DFT results

KNi2S2 (space group I4/mmm) / r²SCAN / site moments (Ni) 1.10 μB / site moments (S) 0.23 μB
Cs2PuB2O7 (space group C2/c) / r²SCAN / site moments (Pu) 1.72 μB
Cs2UBr2F4 (space group Immm) / r²SCAN+U / site moments (U) 1.62 μB
Ni9CuAl2 (space group P4/mmm) / r²SCAN / site moments (Cu) 0.07 μB / site moments (Al) -0.03 μB
Mn2CoInC (space group P4/mmm) / r²SCAN / site moments (Mn) 3.04 μB / site moments (Co) 1.25 μB / site moments (In) -0.14 μB / site moments (C) -0.17 μB
Y3NpS4 (space group R-3m) / r²SCAN / site moments (Np) 3.74 μB
ZnGaCr4Se8 (space group F-43m) / r²SCAN / site moments (Ga) 0.05 μB / site moments (Cr) 3.07 μB
C6H18Cl4CoN2 (space group P-1) / r²SCAN+rVV10 / site moments (Co) 2.48 μB
UHSeBr (space group R3m) / r²SCAN+rVV10 / site moments (U) 1.67 μB / site moments (Se) -0.11 μB / site moments (Br) -0.04 μB
NaAgPuCl6 (space group P-31c) / r²SCAN+rVV10 / site moments (Ag) -0.04 μB / site moments (Pu) 3.91 μB
Fe2Co (space group P4/mmm) / r²SCAN / site moments (Co) 1.92 μB
Rb4VTe4 (space group P42/nmc) / r²SCAN+rVV10 / site moments (V) 1.20 μB / site moments (Te) -0.04 μB